Simulation summary

crystal, space group, functional, remark, result
In₂Te, R3̄m, DFT-r2SCAN, -, volume 31.2 Å³ per atom
Ga₂In₂As₃Sb, Fmm2, DFT-HSE06, -, formation energy -0.33 eV per atom
Nb₄CN₃, Amm2, r²SCAN+SOC, -, volume 11.0 Å³ per atom
TiW4, P-1, DFT-HSE06, -, density of states within about 0.4 eV of the Fermi level 0.484 states/eV per atom
CsNa₂Bi, Pmmn, DFT-HSE06, -, calculated smallest direct gap 0.427 eV
TaRu5Al4, P4/mmm, BEEF-vdW, -, calculated band gap 0.00 eV
SbInF₆, R3̄, DFT-r2SCAN, doubtful, mean electron effective mass 0.62 electron masses
RuGe, R3̄m, r²SCAN+SOC, -, volume 16.0 Å³ per atom